Calculated properties

When PdGeF8 (C2) is calculated with r2SCAN meta-GGA, the ε_inf is 2.90, the frequency of the softest optical mode at the Brillouin-zone center is 64 1/cm and the highest phonon frequency at Γ with the non-analytical term correction is 765 1/cm.
We ran HSE06 hybrid DFT on EuTiNb2N4 (P-3m1) and found that its maximum atomic magnetic moment μ_max is 6.69 μB, its net magnetization is 0.92 T and its magnetic energy difference ΔE = E_other − EFM (lowest-energy other order) is 19 meV per magnetic atom.
When CsGaF3 (Fm-3m) is calculated with r²SCAN+rVV10, the formation energy per atom is -2.81 eV atom⁻¹.
We ran PBEsol+DMFT at 1200 K on LuTiO3 (Pnma) (double counting: following, kelvin: 1200) and found that its magnetic-ion contribution to the states at the poorer edge of the DMFT gap (0 if there is no gap or a wide band sets it) is 85 %.
We ran r²SCAN+rVV10 on FeV2Se4 (I41md) and found that its volume per atom is 20.8 Å^3/atom.
We ran r²SCAN+rVV10 on SrMg5Bi4 (P-3m1) and found that its bulk modulus B0 is 40 GPa.
We ran DFT (PBE) on HgSc2O4 (Fd-3m) and found that its formation energy per atom is -2.58 eV atom⁻¹.
We ran DFT (PBE) on LiMgSn (P-62m) and found that its theoretical density is 3.74 g cm⁻³, its energy relative to the most stable decomposition products is 0 meV atom⁻¹, its cohesive energy per atom is 2.39 eV atom⁻¹ and its density of states at the Fermi level is 0.19 per eV per atom.
We ran DFT (PBE) on ErCo2B2 (P-1) and found that its theoretical density is 8.79 g cm⁻³, its energy relative to the most stable decomposition products is 34 meV atom⁻¹ and its density of states at the Fermi level is 0.51 per eV per atom.
When CsLiZnS2 (I-4m2) is calculated with r²SCAN+rVV10, the calculated bandgap energy is 3.23 eV.
We ran r2SCAN meta-GGA on WCl4 (Fdd2) and found that its formation energy per atom is -0.95 eV atom⁻¹. Experimentally, WCl4 (C2/m) has a formation enthalpy of -443.1 kJ/mol (298 K).
When Rb2NaLuF6 (P21/c) is calculated with HSE06 hybrid DFT, the calculated minimum vertical gap between the valence and conduction bands is 8.46 eV and the theoretical density is 4.57 g cm⁻³.